crystal & case & method & remark & result \\
\hline
W(110)-(2×1) with 0.5 ML of O in threefold hollow sites & O atom (in CH2O; bonded to H and C; donating an H bond to O) of reacted HCOOH (split into CH2O (on W) and O (on W)), surface coverage 0.88 nm⁻² & r²SCAN+rVV10 & other products may be lower & bonded O–H distance 0.98 angstrom; bonded O–C distance 1.32 angstrom; H-bond distance between its own H and the accepting O atom 1.80 angstrom; z − z(top heavy atom of the adsorbate-free surface) 1.9 angstrom \\
(010) β-Ga2O3 hydroxylated to 5.8 bridging and 5.8 terminal OH/nm² & surface O atom (bonded to H and Ga, and to Ti of the adsorbate; 0.3 Å below the adsorbate-free surface's top heavy atom) beside the adsorbed product of the step O-H* + Ti(NMe2)4 → O-Ti(NMe2)3* + HNMe2, surface coverage 0.73 nm⁻² & r²SCAN+rVV10 & the product may have lower forms & bonded O–H distance 0.96 angstrom; bonded O–Ga distance 1.90 angstrom; interatomic distance of the O-Ti bond (substrate to adsorbate) 2.10 angstrom \\
HfO2(-111) (monoclinic, hydroxylated, 2.3 terminal OH + 2.3 bridging OH + 2.3 H2O per nm²) & surface O atom (bonded to H and 2 Hf; 0.6 Å below the adsorbate-free surface's top heavy atom) beside the adsorbed product of the step O-H* + Zr(NMe2)4 → O-Zr(NMe2)3* + HNMe2, surface coverage 0.76 nm⁻² & r²SCAN+rVV10 & the product may have lower forms & bonded O–H distance 0.96 angstrom; smallest bond length d(O–Hf) 2.18 angstrom; longest O–Hf bond length 2.39 angstrom \\
α-cristobalite SiO2(101) with 4.9 single silanols per nm² & surface O atom (bonded to H and Si, and to Sr of the adsorbate; 0.4 Å below the adsorbate-free surface's top heavy atom) beside intact adsorbed Sr(C5Me5)2, coverage 0.61 per nm² & r²SCAN+rVV10 & at best metastable, as a reacted form is lower & bonded O–H distance 1.01 angstrom; bonded O–Si distance 1.62 angstrom; interatomic distance of the O-Sr bond (substrate to adsorbate) 2.79 angstrom \\
OH-terminated MgO(111) with a bridging OH density of 13.1 nm⁻² & surface O atom (bonded to H and 3 Mg, and to Zn of the adsorbate; donating an H bond to O; 0.2 Å above the adsorbate-free surface's top heavy atom) beside intact adsorbed ZnEt2, surface coverage 1.09 nm⁻² & r²SCAN+rVV10 & - & bonded O–H distance 0.97 angstrom; smallest bond length d(O–Mg) 2.13 angstrom; longest O–Mg bond length 2.18 angstrom; interatomic distance of the O-Zn bond (substrate to adsorbate) 2.13 angstrom; H-bond distance between its own H and the accepting O atom 2.12 angstrom \\
amorphous Ta2O5 with a surface OH density of 4.7 nm⁻² & O atom (in C3H8AlO2; bonded to H and Al) of the adsorbed product of the step O-AlMe(OiPr)* + H2O → O-Al(OH)(OiPr)* + CH4 (earlier: AlMe2(OiPr) monomer binds at O-H and loses Me as CH4), surface coverage 0.79 nm⁻² & r²SCAN+rVV10 & one small patch, and a learned potential made the glass; the surface is metastable, as it has a lower form; the product may have lower forms & bonded O–H distance 0.96 angstrom; bonded O–Al distance 1.72 angstrom; z − z(top heavy atom of the adsorbate-free surface) -0.1 angstrom \\
GaN(0001) with three OH and one H2O per four outermost Ga atoms, one on each & surface O atom (bonded to H and Ga, and to Zn of the adsorbate; donating an H bond to O; level with the adsorbate-free surface's top heavy atom; one of 3 alike) beside the adsorbed product of the step O-H* + ZnEt2 → O-ZnEt* + C2H6, surface coverage 0.95 nm⁻² & r²SCAN+rVV10 & the slab has an unscreened polarization field; the surface is metastable, as it has a lower form; the product may have lower forms & bonded O–H distance 0.98 angstrom; bonded O–Ga distance 1.86 angstrom; interatomic distance of the O-Zn bond (substrate to adsorbate) 2.10 angstrom; H-bond distance between its own H and the accepting O atom 1.92 angstrom \\